VFe3Si2 (#164) / r2SCAN meta-GGA / density 7.07 g/cm³ / energy above competing phases 18 meV/atom / cohesive energy 4.99 eV/atom / states at Fermi level 0.25 per eV per atom
V5Mn4Ru (#123), without spin polarization / r2SCAN meta-GGA / bulk modulus 264 GPa
pyrochlore Y2Ge2O7 (Fd-3m) / r2SCAN meta-GGA / bulk modulus 216 GPa
LaCuO3 (R-3c) / r2SCAN with the coupling to phonons / Sommerfeld coefficient γ in r2SCAN 4.42 mJ/(mol K²)
As2Te2S (#166) / AMSET without the carriers' screening of phonons (r2SCAN's bands fitted to HSE06's, with spin-orbit coupling) / Seebeck coefficient with 10¹⁹ holes per cm³ at 600 K by AMSET 459 μV/K / rate at which polar phonons scatter holes in the pure crystal at 600 K 99.7 per ps / share of polar phonons in the pure crystal's scattering of holes at 600 K 82 % / conductivity with 10¹⁹ holes per cm³ at 600 K by AMSET 49 S/cm
chalcopyrite MgGeP2 / HSE06+D3 / theoretical least direct gap 2.00 eV / density 3.11 g/cm³ / energy above competing phases 27 meV/atom [expt.: MgGeP2 (sphalerite, F-43m): band gap = 2.0 eV, density = 2.92 g/cm³ (298 K, X-ray)]
Zn3(AsO4)2 (#14) / HSE06 hybrid DFT / energy of formation -1.45 eV per atom
Sr2PtGa (#38) / vdW-DF-cx / net moment 0.00 μB per atom